Calculated properties

Formula  Case  Theory  Remark  Binding energy (positive if bound) relative to interstitial H 6.8 Å into the 4H-SiC (Fermi level at the VBM of 4H-SiC) [eV]  Binding energy (positive if bound) relative to interstitial H 6.8 Å into the 4H-SiC (Fermi level at mid-gap of 4H-SiC) [eV]  Binding energy (positive if bound) relative to interstitial H 6.8 Å into the 4H-SiC (Fermi level at the CBM of 4H-SiC) [eV]
a C dangling bond (backed by three Si) with added H near the interface of SiO2 on 4H-SiC(11-20)  0.9 Å into the 4H-SiC from interface 2  HSE06  one site in one model; a lower structure may be missing; this method missed its lab check  2.64  4.21  1.95